First-principles data

| Compound | Space group | Case | measured | Method | Remark | Result |
|---|---|---|---|---|---|---|
| FeNi₃Y₄ | I4/mmm | - | - | r²SCAN | - | density 6.448 g/cm³; mean distance to the nearest neighbour 2.890 Å; lattice constant a 4.743 Å; lattice constant c 26.90 Å; mean distance from the Fe site to its 8 nearest neighbours 2.903 Å |
| HgPbSeTe | P2/m | - | - | r²SCAN | - | density 8.681 g/cm³; mean distance to the nearest neighbour 2.911 Å; lattice constant a 7.384 Å; lattice constant b 4.433 Å; lattice constant c 7.497 Å; β of the conventional cell 106.7 ° |
| GeSc₂Se₄ | P1̄ | - | - | HSE | - | density 4.674 g/cm³; mean distance to the nearest neighbour 2.645 Å; lattice constant a 7.350 Å; lattice constant b 7.547 Å; lattice constant c 7.797 Å |
| Sn4Zn4Te3Se5 | Cm | - | - | r2SCAN+rVV10 | - | density 5.536 g/cm³; mean distance to the nearest neighbour 2.698 Å; lattice constant a 25.23 Å; lattice constant b 6.081 Å; lattice constant c 6.101 Å; β of the conventional cell 104.0 ° |
| Ti3Si2O | C2/m | - | - | r²SCAN | - | density 4.325 g/cm³; mean distance to the nearest neighbour 2.266 Å; lattice constant a 5.940 Å; lattice constant b 9.760 Å; lattice constant c 6.032 Å; β of the conventional cell 108.6 ° |
| α′-CoFe | - | uniaxial strain ∥ [001]: +0.8% | unstrained CoFe (wairauite, Pm-3m): density 8.23 g/cm³ (calculated from X-ray cell) | GGA-PBEsol | - | density 8.674 g/cm³; mean distance to the nearest neighbour 2.426 Å; shortest distance from Co to its first shell of neighbours 2.426 Å; longest distance from Co to its first shell of neighbours 2.426 Å; mean transverse strain -0.320 % |
| LaRuSn | P4/nmm | - | - | r²SCAN | - | density 7.840 g/cm³; mean distance to the nearest neighbour 2.844 Å; lattice constant a 4.608 Å; lattice constant c 7.154 Å; mean distance from the Sn site to its 4 nearest neighbours 2.709 Å |
| GaInLa₆Mn₂S₁₄ | P3 | AFM stacking of FM (0001) layers | - | HSE | - | density 4.651 g/cm³; mean distance to the nearest neighbour 2.553 Å |
| Al₄Cu₂Rh | C2/m | - | - | r²SCAN | - | density 5.814 g/cm³; mean distance to the nearest neighbour 2.557 Å; lattice constant a 8.390 Å; lattice constant b 2.853 Å; lattice constant c 8.079 Å; β of the conventional cell 93.64 ° |
| Mg3CrO6 | R3 | - | - | r²SCAN | - | density 3.698 g/cm³; mean distance to the nearest neighbour 1.879 Å; lattice constant a 5.062 Å; lattice constant c 13.41 Å; mean distance from the Cr site to its 6 nearest neighbours 1.856 Å |
| CdLi₂O₄Pb | Imma | Imma-ordered, unlike-pair fraction 46% | - | r²SCAN | - | density 6.986 g/cm³; mean distance to the nearest neighbour 2.202 Å; lattice constant a 6.286 Å; lattice constant b 6.409 Å; lattice constant c 9.382 Å |
| Hf2FeCu3Al2 | P3m1 | - | - | r²SCAN | - | density 9.207 g/cm³; mean distance to the nearest neighbour 2.519 Å; lattice constant a 4.137 Å; lattice constant c 7.998 Å; mean distance from the Fe site to its 11 nearest neighbours 2.634 Å |
| Ge₂Pb₃Sn₂ | R3m | - | - | r²SCAN | - | density 6.955 g/cm³; mean distance to the nearest neighbour 2.742 Å; lattice constant a 4.559 Å; lattice constant c 79.91 Å; mean distance from the Pb site to its 4 nearest neighbours 2.886 Å |
| BaBiMn₂P | I4mm | - | - | GGA-PBEsol | not the ground state | density 7.621 g/cm³; mean distance to the nearest neighbour 2.540 Å; lattice constant a 3.854 Å; lattice constant c 14.29 Å; mean distance from the Bi site to its 4 nearest neighbours 2.660 Å |
| Br₃Ge | R3̄ | - | - | HSE06+D3 | - | density 3.350 g/cm³; mean distance to the nearest neighbour 2.286 Å; lattice constant a 6.887 Å; lattice constant c 22.61 Å; mean distance from the Br site to its first shell of neighbours 2.286 Å |
| N₂Pb₃Sc₈Sn | Amm2 | - | - | r²SCAN | - | density 6.438 g/cm³; mean distance to the nearest neighbour 2.460 Å; lattice constant a 6.224 Å; lattice constant b 6.224 Å; lattice constant c 15.02 Å; mean distance from the Pb site to its 9 nearest neighbours 3.107 Å |